Computed values

Task: estimate the HSE06 hybrid DFT result for CaAgP (P-62m).
Answer: calculated bandgap 0.1 eV